* RhPd4Ni4 [I4/mmm], (100) surface, 7.9 Å film: DFT-r2SCAN mean distance to the nearest neighbour 2.494 Å, distance between the film's outermost nuclei 6.738 Å, shortest distance between two atoms 2.408 Å